Simulation summary

half-Heusler UPtSn; HSE03; average DOS within approximately ±0.2 eV of the Fermi level: 1.497 states/eV per atom; spin polarization P close to the Fermi level: 72.05 %; max. atomic spin moment ms: 2.125 μB
ordered Si₂.₅Ge₁.₅C [Cm, no. 8], at p = 9 GPa; LDA; average DOS within approximately ±0.2 eV of the Fermi level: 0.076 states/eV per atom
RhSn [Pnma, no. 62], biaxially strained by -2.4% in the (100) plane; PBEsol; average DOS within approximately ±0.2 eV of the Fermi level: 0.486 states/eV per atom; elastic strain energy: 9.542 meV/atom; average in-plane stress (tensile positive): -3.234 GPa
Cu₇Cd [Fm3̄m, no. 225], at p = 20 GPa; LDA; average DOS within approximately ±0.2 eV of the Fermi level: 0.280 states/eV per atom
Mn2Ni3 [R-3m]; PBEsol (remark: doubtful: the run may have ended in a false, metastable or unconverged electronic or spin state); average DOS within approximately ±0.2 eV of the Fermi level: 1.883 states/eV per atom; max. atomic spin moment ms: 0.010 μB; spin polarization P close to the Fermi level: -3.13 %
Ni₃CuAl₂ [P3m1, no. 156], biaxially strained by -2.4% in the (112̄0) plane; HISS; average DOS within approximately ±0.2 eV of the Fermi level: 0.333 states/eV per atom; elastic strain energy: 11.59 meV/atom; average in-plane stress (tensile positive): -6.565 GPa
VB₃ [R3̄m, no. 166]; AM05; average DOS within approximately ±0.2 eV of the Fermi level: 0.164 states/eV per atom
LaLi₃Al₂ [P6/mmm, no. 191]; MS-PBEl; average DOS within approximately ±0.2 eV of the Fermi level: 0.688 states/eV per atom
Au₃Sn [Pmmn, no. 59]; HSE06; average DOS within approximately ±0.2 eV of the Fermi level: 0.251 states/eV per atom
Mn₂CSb [P6₃/mmc, no. 194]; r²SCAN+SOC; average DOS within approximately ±0.2 eV of the Fermi level: 0.472 states/eV per atom; max. atomic spin moment ms: 2.800 μB; maximum on-site orbital magnetic moment (absolute value): 0.017 μB
PoSe₃ [Im3̄m, no. 229]; PBEsol; average DOS within approximately ±0.2 eV of the Fermi level: 0.564 states/eV per atom; mean magnitude of the group velocity on the Fermi surface: 12.86 10⁵ m/s
CdYCu₄ [F4̄3m, no. 216]; HSE06; average DOS within approximately ±0.2 eV of the Fermi level: 0.333 states/eV per atom
Ir₄Ru₅ [I4/mmm, no. 139]; BLYP; average DOS within approximately ±0.2 eV of the Fermi level: 1.021 states/eV per atom
NiAl [P2₁3, no. 198]; PBEsol; average DOS within approximately ±0.2 eV of the Fermi level: 0.355 states/eV per atom; energy relative to the CsCl-type phase: 31.98 meV/atom
UCu₂As₂ [P3̄m1, no. 164]; MS-B86bl; average DOS within approximately ±0.2 eV of the Fermi level: 0.616 states/eV per atom; spin polarization P close to the Fermi level: 97.47 %; max. atomic spin moment ms: 2.036 μB
ZrNi7 [P-6m2], on the lattice of NbNi7; HSE06; average DOS within approximately ±0.2 eV of the Fermi level: 0.314 states/eV per atom; spin polarization P close to the Fermi level: -25.91 %; max. atomic spin moment ms: 1.023 μB